Computed values

Within PBEsol+D3, MgSbSe3 (space group R-3) is found to have a mean atomic volume of 25.6 A^3/atom.

Within r2SCAN, MgZrCo (space group Cmcm) is found to have a mean atomic volume of 18.4 A^3/atom.

Within EAM (force field), Ti3MoCo2 (space group Cmmm) is found to have a mean atomic volume of 15.2 A^3/atom.

Within PBEsol, Cu6BiAsTe8 (space group Amm2) is found to have a mean atomic volume of 26.9 A^3/atom.

CuAl11 (space group C2/m) was studied in PBEsol, where its mean atomic volume equals 15.8 A^3/atom.

Within LDA, ZrW2Te6 (space group P-31m) is found to have a mean atomic volume of 24.9 A^3/atom.

Within PBEsol, Nb3Zr3GeSi2 (space group P-62m) is found to have a mean atomic volume of 17.9 A^3/atom.

Within PET-OMat-S (machine-learned potential), La6IrSn2 (space group P-62m) is found to have a mean atomic volume of 31.6 A^3/atom.